Simulation summary

[DFT-r2SCAN] CrAu₇ in Fm3̄m, neutral Au vacancy (V_Au) (next to 12 Au), Cr-rich limit, 32-atom supercell (remark: doubtful: it includes the strain energy of another functional's geometry): formation enthalpy = 0.0 eV